According to PBEsol on HSE06 geometries, Si on Al's site next to a vacancy of O in α-Al2O3 (space group R-3c) (charge -2, spin 1/2, about C1 symmetry, nucleus: Al with 5 O at 1.88 to 2.06 Å, 2.29 Å from the atom with the most spin) has a quadrupole coupling constant C$_Q$(²⁷Al) of -17.2 MHz and an atomic spin population (Voronoi partitioning) of 0.039 electrons. At the DD-PBE0 on HSE06 geometries level, interstitial H next to interstitial N in wurtzite AlN (space group P63mc) (charge +1, spin 1/2, about C1 symmetry, nucleus: Al with 4 N at 1.84 to 1.88 Å, 1.86 Å from the atom with the most spin) shows a quadrupole coupling constant C$_Q$(²⁷Al) of 7.91 MHz and an atomic spin population (Voronoi partitioning) of -0.002 electrons. According to PBEsol on HSE06 geometries, Al substituting for Hf in monoclinic HfO$_2$ (space group P2$_1$/c, monoclinic) (charge 0, spin 1/2, about C1 symmetry, nucleus: Al with 6 O at 1.85 to 2.10 Å, part of the defect, 2.1 Å from the atom with the most spin) (remark: a lower, rearranged state exists) has a quadrupole coupling constant C$_Q$(²⁷Al) of 5.16 MHz and an atomic spin population (Voronoi partitioning) of -0.006 electrons. At the r²SCAN on HSE06 geometries level, Al substituting for Ga paired with an O interstitial in beta-Ga$_2$O$_3$ (space group C2/m, monoclinic) (charge -1, spin 1/2, on the Ga site with 6 O at a mean 2.00 Å, about C1 symmetry, nucleus: Al with 6 O at 1.81 to 2.02 Å, part of the defect, 3.47 Å from the atom with the most spin) (remark: this charge is never the stable one) shows a quadrupole coupling constant C$_Q$(²⁷Al) of -6.02 MHz and an atomic spin population (Voronoi partitioning) of 0.001 electrons. According to r²SCAN on HSE06 geometries, a substitutional Al impurity paired with a substitutional Au impurity in diamond cubic Si (charge +1, spin 1/2, about Cs symmetry, nucleus: Al with 3 Si at 2.42 to 2.44 Å and 1 Au at 2.56 Å, part of the defect, 3.98 Å from the atom with the most spin) has a quadrupole coupling constant C$_Q$(²⁷Al) of 16.6 MHz and an atomic spin population (Voronoi partitioning) of 0.014 electrons. At the r²SCAN on HSE06 geometries level, Al on Ga's site next to a vacancy of Ga in wurtzite GaN (space group P63mc) (charge -2, spin 1/2, about C1 symmetry, nucleus: Al with 4 N at 1.80 to 1.92 Å, part of the defect, 3.88 Å from the atom with the most spin) shows a quadrupole coupling constant C$_Q$(²⁷Al) of -8.89 MHz and an atomic spin population (Voronoi partitioning) of -0.001 electrons. According to r²SCAN on HSE06 geometries, Al substituting for Si paired with H in an interstitial position in 4H-SiC (space group P6$_3$mc, hexagonal) (4H polytype, charge -1, spin 1/2, on the quasi-cubic site of Si, about Cs symmetry, nucleus: Al with 4 C at 1.97 to 1.99 Å, part of the defect, 2.38 Å from the atom with the most spin) (remark: this charge is never the stable one) has a quadrupole coupling constant C$_Q$(²⁷Al) of -1.25 MHz and an atomic spin population (Voronoi partitioning) of 0.007 electrons.